DFT results

According to GGA-PBEsol, RbKZnS (F-43m) has a Hill-averaged shear modulus G$_H$ of 9.72 GPa, an E$_{Hill}$ of 25.00 GPa, a stiffness matrix element C11 of 28.80 GPa, a stiffness matrix element C12 of 14.80 GPa and a stiffness matrix element C44 of 12.11 GPa.
According to GGA-PBEsol, monoclinic HfTi$_3$Se$_8$ (#12) (+1.5% isotropic strain within the (001) plane) has a cell volume per atom of 22 Å^3/atom.
According to B3LYP, triclinic C$_{17}$H$_{15}$NO$_4$ (#1) (+2% (001) biaxial strain, out-of-plane dimension fixed) has a theoretical direct band gap of 3.773 eV.
According to r²SCAN, HfPtS4 (I41md) has a formation enthalpy of -0.8 eV/atom.
At the optB86b-vdW level, tetragonal Sc$_5$Ir$_4$Pd (#123) (remark: doubtful: it includes the strain energy of another functional's geometry) shows a formation enthalpy of -1.0 eV/atom.
According to r²SCAN, IrCo2Cu2Al (Imm2) (at 6 GPa) has a near-Fermi-level density of states (DOS, window half-width ≈ 0.2 eV) of 0.723 states/eV per atom, an electron spin polarization in an energy window around E$_F$ of -47.09 % and a highest spin moment of any atom of 1.766 μB.
According to LDA (VWN), MgCdAgInS4 (Cm) (+3.6% shear strain between [001] and [010]) has a theoretical E$_g$ of 0.3 eV.
At the GLLB-SC level, orthorhombic SrZrO$_3$ (strontium zirconate) (#62) (+1% isotropic strain within the (100) plane) shows a m$_e$* of 0.78 mₑ.
According to optB88-vdW, rhombohedral Pd$_2$S$_3$ (#166) has a cell volume per atom of 17 Å^3/atom.
At the r2SCAN+D3(BJ) level, monoclinic C$_2$I$_4$O$_2$Pt$_2$ (#15) (-0.8% isotropic strain within the (010) plane) (remark: doubtful) shows a hole effective mass (harmonic mean over directions) of 1.909 mₑ.
According to SevenNet-0 (machine-learned potential), rhombohedral TlInF$_6$ (#148) has a cell volume per atom of 17 Å^3/atom.
At the r²SCAN level, orthorhombic LaFeS$_3$ (#62) shows a theoretical E$_g$ of 0.0 eV.
According to PET-MAD-S 1.6 (machine-learned potential), hexagonal La$_3$RhCd$_3$Sn$_2$ (#189) (remark: without LO-TO splitting) has a top zone-centre optical mode of 130 cm⁻¹.
According to PET-OMat-S (machine-learned potential), trigonal Na$_2$AgCoCl$_6$ (#164) has a cell volume per atom of 27 Å^3/atom.
According to MACE-MPA-0 (machine-learned potential), Cu6S3Se2Te (R3m) has a bulk modulus K of 65 GPa.
At the GGA-PBEsol level, hexagonal EuMg$_5$ (#191) shows a net magnetization of 1.2 μB/atom.